Simulation summary

| Formula | System | Theory | Remark | Result |
|---|---|---|---|---|
| reaction Mo(CH2CHCH2)Cp(CO)2* → Mo(CH2CHCH2)(CO)2* + (Cp)* on Mo(321) precovered with 10.8 H per nm² | 1.67 nm² of surface per periodic cell | harmonic transition-state theory on rev-vdW-DF2 | this method missed its lab check on clean surfaces' barriers; an adsorbate's ring lies on the surface, and has nearly left its metal; the barrier may be too high, as the path starts above the reactants' lowest state; may be too fast, as any rise to the separated fragments isn't counted | log10(k_f/s⁻¹) at 200 °C 8.5; log10(k_f/s⁻¹) at 300 °C 9.4; log10(k_f/s⁻¹) at 400 °C 10.1 |
| the reaction HCHO* → CH2* + O* on Ir(111) precovered with 2.9 PF3 per nm² | 1.03 nm² cell | harmonic transition-state theory on rev-vdW-DF2 | this method missed its lab check on clean surfaces' barriers | log10(k_f/s⁻¹) at 200 °C 2.8; log10(k_f/s⁻¹) at 300 °C 4.7; log10(k_f/s⁻¹) at 400 °C 6.0 |
| CH3CH2I* dissociation to C2H5* + I* on CH3/Ru(0001) with 5.9 CH3 species/nm² | 1.02 nm² of surface per periodic cell | harmonic transition-state theory on optB88-vdW//rev-vdW-DF2 | the same calculation in rev-vdW-DF2 missed its lab check on clean surfaces' barriers | log10(k_f/s⁻¹) at 200 °C 13.0; log10(k_f/s⁻¹) at 300 °C 13.1; log10(k_f/s⁻¹) at 400 °C 13.1; log10 of the reverse rate coefficient in s⁻¹ per surface site at 300 °C, for unit coverages of the reacting species -0.7 |
| CH2CHCH* dissociation into CH2CH* and CH* on the N/Ti-terminated TiN(100) surface | - | harmonic transition-state theory on rev-vdW-DF2 | this method missed its lab check on barriers | log10(k_f/s⁻¹) at 200 °C -4.8; log10(k_f/s⁻¹) at 300 °C -1.8; log10(k_f/s⁻¹) at 400 °C 0.4; log10 of the reverse rate coefficient in s⁻¹ per surface site at 300 °C, for unit coverages of the reacting species 7.5 |
| the reaction Al(CH3)ClF* → Al(CH3)Cl* + F* on Al-terminated D023-ZrAl3(110) | - | harmonic transition-state theory on rev-vdW-DF2 | this method missed its lab check on barriers | log10(k_f/s⁻¹) at 200 °C 8.1; log10(k_f/s⁻¹) at 300 °C 9.0; log10(k_f/s⁻¹) at 400 °C 9.6; log10 of the reverse rate coefficient in s⁻¹ per surface site at 300 °C, for unit coverages of the reacting species 10.9; log10 of the fraction of gas-phase collisions with the surface that lead to reaction at 300 °C 0.0 |
| Ta(CH3)2(NH2)Cl2* dissociation into Ta(CH3)2Cl2* + NH2* on the nitrogen-terminated (10-11) surface of ε-TaN | - | harmonic transition-state theory on optB88-vdW//rev-vdW-DF2 | the same calculation in rev-vdW-DF2 missed its lab check on barriers; a bond is so stretched that an adsorbate may be little more than its pieces | log10(k_f/s⁻¹) at 200 °C 10.7; log10(k_f/s⁻¹) at 300 °C 11.1; log10(k_f/s⁻¹) at 400 °C 11.5 |
| reaction Cu(hfac)(cod)* → Cu(cyclo[CH2CH2CHCHCH2CHCHCH])(hfac)* + H* on Al/Cu-terminated θ-CuAl2(101) | cod: 1,5-cyclooctadiene, hfac: hexafluoroacetylacetonate | harmonic transition-state theory on r2SCAN+rVV10//rev-vdW-DF2 | the same calculation in rev-vdW-DF2 missed its lab check on barriers; it probably has a faster way to split; further bonds break past the saddle | log10(k_f/s⁻¹) at 200 °C 0.2; log10(k_f/s⁻¹) at 300 °C 2.4; log10(k_f/s⁻¹) at 400 °C 4.0; log10 of the fraction of gas-phase collisions with the surface that lead to reaction at 300 °C 0.0 |
| fragmentation of surface-bound Mo(HBr)(NH2)Br into surface-bound Mo(NH2)Br and HBr on the (001) face of beta-Mo2N terminated by molybdenum and nitrogen | - | harmonic transition-state theory on rev-vdW-DF2 | this method missed its lab check on barriers | log10(k_f/s⁻¹) at 200 °C 11.3; log10(k_f/s⁻¹) at 300 °C 11.5; log10(k_f/s⁻¹) at 400 °C 11.7 |
| the reaction CH2CNCH* → CH2CN* + CH* on Co/Si-terminated CoSi2(110) | - | harmonic transition-state theory on RPBE//rev-vdW-DF2 | - | log10(k_f/s⁻¹) at 200 °C 2.5; log10(k_f/s⁻¹) at 300 °C 4.4; log10(k_f/s⁻¹) at 400 °C 5.8; log10 of the reverse rate coefficient in s⁻¹ per surface site at 300 °C, for unit coverages of the reacting species 3.1 |
| reaction Rh(EtCp)(chd)* → Rh(chd)* + (EtCp)* on Rh(111) precovered with 5.7 NH per nm² | 1.57 nm² cell, chd: 1,3-cyclohexadiene | harmonic transition-state theory on rev-vdW-DF2 | this method missed its lab check on clean surfaces' barriers; DFT didn't follow the whole path; may be too fast, as any rise to the separated fragments isn't counted | log10(k_f/s⁻¹) at 200 °C -8.4; log10(k_f/s⁻¹) at 300 °C -4.7; log10(k_f/s⁻¹) at 400 °C -2.1; base-10 logarithm of the reaction probability per incident gas molecule at 300 °C, if not blocked by the layer -14.4 |
| Si2H6* ⟶ SiH3SiH2* + H* on a 6.3 nm⁻² Cl-precovered, Si-terminated PtSi(011) surface (b < a < c) | 1.58 nm² of surface per periodic cell | harmonic transition-state theory on optB88-vdW//rev-vdW-DF2 | the same calculation in rev-vdW-DF2 missed its lab check on clean surfaces' barriers | log10(k_f/s⁻¹) at 200 °C 5.0; log10(k_f/s⁻¹) at 300 °C 6.0; log10(k_f/s⁻¹) at 400 °C 6.7; base-10 logarithm of the reaction probability per incident gas molecule at 300 °C, if not blocked by the layer -6.2 |
| reaction Ti(CH3)2Cp2* → Ti(cyclo[CCHCHCHCH])(CH3)2(Cp)* + H* on Si-terminated C54-TiSi2(111) precovered with 13.2 H per nm² | 1.82 nm² of surface per periodic cell | harmonic transition-state theory on RPBE//rev-vdW-DF2 | the surface itself rearranges; the layer rearranges into a lower form than its reference; the layer has a lower arrangement that the search missed; counts from the reactant's rearranged layer; the top may be too high, as its layer is in a higher form than the reactant's; the search may have missed a lower arrangement of the layer; may include a further rebuilding of the surface; may be too fast, as any rise to the separated fragments isn't counted; the reactant is unbound in this method, so this means little | log10(k_f/s⁻¹) at 200 °C -8.6; log10(k_f/s⁻¹) at 300 °C -5.0; log10(k_f/s⁻¹) at 400 °C -2.5 |
| adsorbed Al(CH3)2ClI → adsorbed Al(CH3)2Cl + adsorbed I on η2-CuAl(001) with Al/Cu termination, lattice axes labelled so that b < c < a | - | harmonic transition-state theory on r2SCAN+rVV10//rev-vdW-DF2 | the same calculation in rev-vdW-DF2 missed its lab check on barriers | log10(k_f/s⁻¹) at 200 °C 7.5; log10(k_f/s⁻¹) at 300 °C 8.4; log10(k_f/s⁻¹) at 400 °C 9.0; log10 of the reverse rate coefficient in s⁻¹ per surface site at 300 °C, for unit coverages of the reacting species 4.9 |
| reaction cyclo[CH2CHCHCHCHCH]* → C6H6* + H* on Al/Ru-terminated RuAl(110) | - | harmonic transition-state theory on rev-vdW-DF2 | this method missed its lab check on barriers | log10(k_f/s⁻¹) at 200 °C 8.2; log10(k_f/s⁻¹) at 300 °C 9.1; log10(k_f/s⁻¹) at 400 °C 9.8; log10 of the reverse rate coefficient in s⁻¹ per surface site at 300 °C, for unit coverages of the reacting species 3.8 |
| reaction Hf(N(CH3)2)3(NH)* → Hf(N(CH3)2)3N* + H* on Hf/N-terminated HfN(100) | - | harmonic transition-state theory on r2SCAN+rVV10//rev-vdW-DF2 | the same calculation in rev-vdW-DF2 missed its lab check on barriers | log10(k_f/s⁻¹) at 200 °C -3.7; log10(k_f/s⁻¹) at 300 °C -0.9; log10(k_f/s⁻¹) at 400 °C 1.1; log10 of the reverse rate coefficient in s⁻¹ per surface site at 300 °C, for unit coverages of the reacting species -1.4 |
| MoSi2(110) surface step SiHN(CH3)2(a) → SiN(CH3)2(a) + H(a) (tetragonal phase, Mo/Si-terminated) | - | harmonic transition-state theory on optB88-vdW//rev-vdW-DF2 | the same calculation in rev-vdW-DF2 missed its lab check on barriers | log10(k_f/s⁻¹) at 200 °C 13.0; log10(k_f/s⁻¹) at 300 °C 13.1; log10(k_f/s⁻¹) at 400 °C 13.1; log10 of the reverse rate coefficient in s⁻¹ per surface site at 300 °C, for unit coverages of the reacting species 12.9 |
| AlClI2(ads) → AlI2(ads) + Cl(ads) on Al-terminated Ni2Al3(10-11) | - | harmonic transition-state theory on rev-vdW-DF2 | this method missed its lab check on barriers | log10(k_f/s⁻¹) at 200 °C 8.3; log10(k_f/s⁻¹) at 300 °C 9.0; log10(k_f/s⁻¹) at 400 °C 9.6; log10 of the reverse rate coefficient in s⁻¹ per surface site at 300 °C, for unit coverages of the reacting species 9.7; log10 of the fraction of gas-phase collisions with the surface that lead to reaction at 300 °C 0.0 |
| MoOI4(ads) → MoOI3(ads) + I(ads) on Si-terminated Mo5Si3(110) | - | harmonic transition-state theory on optB88-vdW//rev-vdW-DF2 | the same calculation in rev-vdW-DF2 missed its lab check on barriers | log10(k_f/s⁻¹) at 200 °C 12.0; log10(k_f/s⁻¹) at 300 °C 12.1; log10(k_f/s⁻¹) at 400 °C 12.2; log10 of the reverse rate coefficient in s⁻¹ per surface site at 300 °C, for unit coverages of the reacting species 0.8; log10 of the fraction of gas-phase collisions with the surface that lead to reaction at 300 °C 0.0 |
| reaction Hf(MeCp)* + H* → Hf* + MeCpH* on Si-terminated HfSi(210) (axes b < c < a) | MeCpH: 1-methylcyclopentadiene | harmonic transition-state theory on RPBE//rev-vdW-DF2 | only an estimate, as no saddle converged | log10 of the forward rate coefficient in s⁻¹ per surface site at 200 °C, for unit coverages of the reactants -15.2; log10 of the forward rate coefficient in s⁻¹ per surface site at 300 °C, for unit coverages of the reactants -10.1; log10 of the forward rate coefficient in s⁻¹ per surface site at 400 °C, for unit coverages of the reactants -6.6; log10 of the reverse rate coefficient in s⁻¹ per surface site at 300 °C, for unit coverages of the reacting species 12.7 |
| SiCl2* → SiCl* + Cl* on Si-terminated Mo3Si(110) with 4.4 Cl nm⁻² preadsorbed | 1.35 nm² of surface per periodic cell | harmonic transition-state theory on r2SCAN+rVV10//rev-vdW-DF2 | the same calculation in rev-vdW-DF2 missed its lab check on clean surfaces' barriers | log10(k_f/s⁻¹) at 200 °C 7.3; log10(k_f/s⁻¹) at 300 °C 8.3; log10(k_f/s⁻¹) at 400 °C 9.0; log10 of the reverse rate coefficient in s⁻¹ per surface site at 300 °C, for unit coverages of the reacting species 6.8 |
| reaction Al(dmap)(CH3)* → Al(dmap)* + CH3* on Al/Ni-terminated NiAl(110) precovered with 3.2 Al(CH3) per nm² | 0.94 nm² cell, dmap: 1-dimethylamino-2-propoxide | harmonic transition-state theory on r2SCAN+rVV10//rev-vdW-DF2 | the same calculation in rev-vdW-DF2 missed its lab check on clean surfaces' barriers | log10(k_f/s⁻¹) at 200 °C 1.3; log10(k_f/s⁻¹) at 300 °C 3.4; log10(k_f/s⁻¹) at 400 °C 4.8; log10 of the reverse rate coefficient in s⁻¹ per surface site at 300 °C, for unit coverages of the reacting species 7.5 |